DFT results

AlGa$_2$As$_3$ [Cc] / PBE / electron band mass: 0.04 m0
ordered GaTe$_{0.5}$Se$_{0.5}$ [P$\bar{6}$m2], biaxial ε$_∥$ = -2%, (0001) plane / PBE+D3(BJ) (remark: doubtful) / electron band mass: 0.10 m0
HfCu$_2$MgTe$_4$ [I$\bar{4}$] / PBE / electron band mass: 0.52 m0
zinc-blende BP [F$\bar{4}$3m] / WC / electron band mass: 0.31 m0; vs expt.: electron mass 0.67 m_e (zincblende, 300 K)
ilmenite-type SnMgO$_3$, at 2.5 GPa / LDA / electron band mass: 0.29 m0
Ca$_2$KRbF$_6$ [Fm$\bar{3}$m] / r2SCAN / electron band mass: 0.53 m0
rutile TiO$_2$ [P4$_2$/mnm], under biaxial strain of +1.5% in the (001) plane, other dimensions fixed / GFN1-xTB (tight binding) / electron band mass: 1.21 m0; vs expt.: unstrained TiO2 (anatase, I41/amd): electron mass 1 m_e (single crystal)
Hf$_2$SrBaO$_6$ [P4/mmm] / PBE / electron band mass: 0.47 m0
Ga$_2$B$_3$N$_4$As [Imm2] / r2SCAN / electron band mass: 0.37 m0
TiSi$_4$C$_5$ [R3m], at 2 GPa / GFN1-xTB (tight binding) / electron band mass: 2.21 m0
ScSbSe2Te [R3m] / LDA (VWN) / electron band mass: 0.53 m0
pyrochlore AgTaO3 [Fd-3m] / PBE / electron band mass: 0.41 m0
YAl3O6 [C2/m] / vdW-DF / electron band mass: 0.41 m0
YGa$_5$N$_6$ [P3m1] / r2SCAN / electron band mass: 0.18 m0
AlInSc$_2$O$_6$ [P$\bar{6}$m2], lattice fixed to that of Sc$_2$GaAlO$_6$ / PBEsol / electron band mass: 0.63 m0
cubic SrF$_2$ [Fm$\bar{3}$m] / PBE / electron band mass: 0.52 m0
MgGeN2 [P3m1] / PBEsol (remark: doubtful: the gap is so narrow that the bands may be inverted) / electron band mass: 0.11 m0
LuRbAsI [R3m], at 4 GPa / PBE / electron band mass: 0.66 m0
In$_4$HgMgS$_8$ [F$\bar{4}$3m], biaxial ε$_∥$ = +3%, (110) plane / GLLB-SC / electron band mass: 0.12 m0
Cr2O3 [R-3c], -1% biaxial strain in the (10-10) plane / r2SCAN (remark: doubtful) / electron band mass: 2.44 m0
LiBiV4O12 [P-1] / LDA+U (remark: doubtful) / electron band mass: 2.09 m0
MgCl2 [P42/mnm] / PBE / electron band mass: 0.36 m0
GeSi3 [P3m1], -1.5% biaxial strain in the (0001) plane / LDA (remark: doubtful: the gap is so narrow that the bands may be inverted) / electron band mass: 0.24 m0
ordered Hf$_{0.5}$Zr$_{0.5}$Se$_2$, 2D slab, +2.4% in-plane uniaxial strain perpendicular to the shortest lattice vector / GLLB-SC (remark: doubtful) / electron band mass: 0.36 m0
Zr$_3$SrBa$_2$O$_9$ [Cmmm] / TPSS / electron band mass: 0.49 m0
ordered ZnSe$_{0.75}$Te$_{0.25}$ [Cm] / LDA / electron band mass: 0.09 m0
Pb2HfZrO6 [P4/mmm] / LDA (remark: doubtful) / electron band mass: 0.26 m0
ordered Mg$_{0.75}$Zn$_{0.25}$O [Cmmm] / LAK / electron band mass: 0.33 m0
TiZrCa$_2$O$_6$ [P4/mmm] / PBEsol+U (remark: doubtful) / electron band mass: 0.76 m0
cubic BaZrO3 [Pm-3m], +1.5% uniaxial strain along [001] / PBE / electron band mass: 0.50 m0
ordered Ga$_{0.5}$Al$_{0.5}$N [P3m1], biaxial ε$_∥$ = +1.5%, (0001) plane / GLLB-SC / electron band mass: 0.26 m0
CaMgNH [I41md] / PBEsol / electron band mass: 0.72 m0